Calculated properties

LDA predicts that ordered InAs0.875Sb0.125 [P-4m2] has a volume of 28.4 Å³ per atom. r²SCAN gives SrCd3Al2 [P6/mmm] a density of states N(E) averaged over approximately EF ± 0.2 eV of 0.324 states/eV per atom.